[HSE06] Hf5In3 (110) (P4/mmm, no. 123), film thickness 8.7 Å: calculated band gap Eg = 0.00 eV
[vdW-DF2] TiNi (Immm): calculated band gap Eg = 0.00 eV [lab value: TiNi (austenite, Pm-3m): band gap 0 eV (metallic, no gap)]
[DSH] BaPbHfZrO6 (Cm, no. 8): calculated band gap Eg = 5.60 eV
[PBEsol] CaLaCuGa, (110) film, about 10 Å thick, with Ba for the outermost Ca: calculated band gap Eg = 0.00 eV
[HSEsol] Ba3CaMg (Cmcm): calculated band gap Eg = 0.00 eV
[GAM] Ge3Si2C (11-20) (P3m1, no. 156), film thickness 5.5 Å: calculated band gap Eg = 0.00 eV
[GAM] Ni3N (P6322): calculated band gap Eg = 0.00 eV
[PBEsol] Ba2Co2SiGe (Imma, no. 74): calculated band gap Eg = 0.00 eV
[r2SCAN] Hf3Zr3Ir4Cu2 (C2/m, no. 12): calculated band gap Eg = 0.00 eV
[LDA] AgInSeTe (11-20) (R3m, no. 160), film thickness 8.9 Å: calculated band gap Eg = 0.28 eV
[r2SCAN0] Cs2RuF2Br4 (I4/mmm): calculated band gap Eg = 3.38 eV
[r2SCAN-L] Fr2PdSb (Amm2): calculated band gap Eg = 0.00 eV
[HSEsol] Ca2Mg4Zn (R-3m), (0001) surface, 22.2 Å film: calculated band gap Eg = 0.00 eV
[HSE06] W3Mo3Al2 (R32), (10-10) surface, 8.1 Å film: calculated band gap Eg = 0.00 eV
[HSE12s] Ti2Pt3Cu3 (R32, no. 155): calculated band gap Eg = 0.00 eV
[r2SCAN+D3(BJ)] Zr2SSe2Te (Cm, no. 8), sheet, number of layers: 2 (remark: doubtful: the gap is so narrow that the bands may be crossed or inverted): calculated band gap Eg = 0.11 eV
[HSE06] Cd4STe3 (Cm, no. 8): calculated band gap Eg = 1.14 eV
[r2SCAN] RuRh3Al8 (Immm): calculated band gap Eg = 0.00 eV
[r2SCAN] Ni8N (111) (Fm-3m, no. 225), film thickness 4.1 Å: calculated band gap Eg = 0.00 eV
[HSE06] MgZn2Se3 (100) (I-4m2, no. 119), film thickness 6.1 Å: calculated band gap Eg = 3.03 eV
[HSE06] K2CuVS4 (Fddd): calculated band gap Eg = 2.30 eV
[LDA] CrTeSe4 (P2/m): calculated band gap Eg = 0.00 eV
[HSE06] Nb4CrN5 (I4/m), (001) surface, 8.6 Å film: calculated band gap Eg = 0.00 eV
[HSEsol] Li6Be3Si2Ge (Imm2, no. 44): calculated band gap Eg = 0.64 eV